Calculated properties

Calculations on cubic MoCr(311) surface (Fd-3m) (5.4-Å-thick slab) with WC (remark: doubtful: it includes the strain energy of another functional's geometry) yield a surface energy per unit area of 3.67 J/m².
With HSE06, we obtain for tetragonal ScGeSe(100) surface (P4/nmm) (9.2-Å-thick slab) (remark: doubtful: it includes the strain energy of another functional's geometry) a surface energy per unit area of 1.12 J/m².